DFT results

In_P near the Al2O3/In-terminated InP(001) interface, 4.7 Å into the InP from interface 2, the lower cation-terminated (001) face of InP against Al2O3, at a site bonded to 4 In
functional: TASK
remark: one site in one model; a metastable level in HSE06; includes a wider rearrangement of the stack; not converged with the cell's size; the same calculation in HSE06 missed its lab check
transition level above valence band of InP (+3/+1): 0.19 eV